First-principles data

compound & case & theory & shortest bond from adsorbate C to surface Ru [Å] & shortest bond from adsorbate O to surface Ru [Å] & longest C-H bond length within the adsorbate [Å] & C-C bond length within the adsorbate [Å] & C-O bond length within the adsorbate [Å] & O-H bond length within the adsorbate [Å] \\
\hline
CH2CH2OH adsorbed on Ru(0001) precovered with 1.3 dmpd per nm² & 1.59 nm² cell, dmpd: 2,4-dimethylpentadienyl & rev-vdW-DF2 & 2.17 & 2.23 & 1.11 & 1.51 & 1.47 & 0.98 \\